When TiTaCSi [R3m] is calculated with RPBE, the average DOS within approximately ±0.2 eV of the Fermi level is 0.585 states/eV per atom and the mean carrier speed at the Fermi energy is 4.383 10⁵ m/s. We ran PBE0@PBE on trigonal GeBi2Sb2Te7 [No. 156] (remark: doubtful: the step to a band edge, which was taken from another method's bands, may not hold here) and found that its theoretical energy gap is 0.91 eV.